Crystal, Space group, System, Functional, Remark, Result
tetragonal MnAl2Ga, #136, -, vdW-DF2, -, "near-Fermi-level density of states (DOS, window half-width ≈ 0.4 eV) 0.319 states/eV per atom; spin polarization near the Fermi level 35.03 %; largest on-site spin moment 1.005 μB"
ScPdAuAg, I-4m2, "neutral Ag-on-Sc antisite, 32-atom cell", r2SCAN+SOC, -, "near-Fermi-level density of states (DOS, window half-width ≈ 0.4 eV) 0.398 states/eV per atom"
cubic Ir3InB, #221, -, r2SCAN, -, "near-Fermi-level density of states (DOS, window half-width ≈ 0.4 eV) 0.387 states/eV per atom"
rhombohedral NiB2VO6, #148, "chromium incorporated on the nickel sublattice (Cr_Ni), 1 of 4 replaced", r2SCAN, "not the ground state; doubtful: the run may have ended in a false, metastable or unconverged electronic or spin state", "near-Fermi-level density of states (DOS, window half-width ≈ 0.4 eV) 0.192 states/eV per atom; spin polarization near the Fermi level 99.99 %"
hexagonal Nb4C2SiSn, #187, "neutral silicon on the carbon site (Si_C), supercell of 32 atoms", r2SCAN, -, "near-Fermi-level density of states (DOS, window half-width ≈ 0.4 eV) 0.443 states/eV per atom"
tetragonal Ba2Au3Sn4Ge, #115, "neutral gold monovacancy (V_Au) (5-fold site), supercell of 30 atoms", TM, -, "near-Fermi-level density of states (DOS, window half-width ≈ 0.4 eV) 0.415 states/eV per atom"
triclinic Ir3Co4, #2, -, r2SCAN, -, "near-Fermi-level density of states (DOS, window half-width ≈ 0.4 eV) 1.238 states/eV per atom; spin polarization near the Fermi level -17.21 %; largest on-site spin moment 1.969 μB"
tetragonal Ti2Co2Cu2GaAl, #115, -, LDA, -, "near-Fermi-level density of states (DOS, window half-width ≈ 0.4 eV) 0.774 states/eV per atom"
monoclinic Hf2Zr2S7Te, #6, "chlorine incorporated on the sulfur sublattice (Cl_S) (site 3 of 7), 1 of 14 replaced", HSE06+D3(BJ), -, "near-Fermi-level density of states (DOS, window half-width ≈ 0.4 eV) 0.234 states/eV per atom"
monoclinic W2TiMoSe8, #8, -, vdW-DF-C09, -, "near-Fermi-level density of states (DOS, window half-width ≈ 0.4 eV) 0.331 states/eV per atom"
monoclinic ZrTiTe4, #10, "neutral tellurium monovacancy (V_Te) (next to 2 Ti and 1 Zr), supercell of 24 atoms", LDA, -, "near-Fermi-level density of states (DOS, window half-width ≈ 0.4 eV) 0.515 states/eV per atom"
NiAs-type aluminum arsenide, #194, "silicon incorporated on the aluminum sublattice (Si_Al), 1 of 18 replaced", r2SCAN+SOC, -, "near-Fermi-level density of states (DOS, window half-width ≈ 0.4 eV) 0.159 states/eV per atom"
orthorhombic AgNi2Cu2, #42, -, PBEsol, -, "near-Fermi-level density of states (DOS, window half-width ≈ 0.4 eV) 0.879 states/eV per atom; spin polarization near the Fermi level -40.27 %; largest on-site spin moment 0.485 μB"
La3ZnO6, Cmc21, -, r2SCAN, -, "near-Fermi-level density of states (DOS, window half-width ≈ 0.4 eV) 0.896 states/eV per atom"
tetragonal Nb4Sn3, #139, "neutral niobium monovacancy (V_Nb) (10-fold site), supercell of 35 atoms", HISS, -, "near-Fermi-level density of states (DOS, window half-width ≈ 0.4 eV) 0.408 states/eV per atom"
orthorhombic HfRuNiZn, #47, "titanium incorporated on the hafnium sublattice (Ti_Hf), 25% Ti doping", HSE06, -, "near-Fermi-level density of states (DOS, window half-width ≈ 0.4 eV) 0.183 states/eV per atom"
AlInCu, Ima2, -, vdW-DF, -, "near-Fermi-level density of states (DOS, window half-width ≈ 0.4 eV) 0.377 states/eV per atom; mixing energy relative to Al2Cu and In2Cu in the I4/mcm structure 78.42 meV/atom"
monoclinic Ba2GaTe4, #11, "neutral hydrogen in an interstitial position (H_i), supercell of 28 atoms", MS0, doubtful, "near-Fermi-level density of states (DOS, window half-width ≈ 0.4 eV) 0.112 states/eV per atom"
trigonal TiNb7Al4C4, #156, -, MVS, -, "near-Fermi-level density of states (DOS, window half-width ≈ 0.4 eV) 0.348 states/eV per atom"
trigonal Ta2WVS8, #156, "neutral vanadium on the tantalum site (site 1 of 2), supercell of 36 atoms", r2SCAN+D3(BJ), "doubtful: the cells may be in different spin or electronic states, so their differences needn't come from the stated change", "near-Fermi-level density of states (DOS, window half-width ≈ 0.4 eV) 0.303 states/eV per atom; spin polarization near the Fermi level -13.61 %; total magnetic moment per cell 5.849 μB"
orthorhombic MgPdGa, #62, -, PBEsol, -, "near-Fermi-level density of states (DOS, window half-width ≈ 0.4 eV) 0.309 states/eV per atom"
rhombohedral V2Co3NiSi6, #160, "neutral vanadium on the silicon site (site 6 of 6), supercell of 36 atoms", r2SCAN, -, "near-Fermi-level density of states (DOS, window half-width ≈ 0.4 eV) 0.491 states/eV per atom"
monoclinic Ti5In2, #12, "thallium incorporated on the indium sublattice (Tl_In), 1 of 8 replaced", PBEsol, -, "near-Fermi-level density of states (DOS, window half-width ≈ 0.4 eV) 1.153 states/eV per atom"
tetragonal AgCu8, #139, -, PBEsol, -, "near-Fermi-level density of states (DOS, window half-width ≈ 0.4 eV) 0.290 states/eV per atom"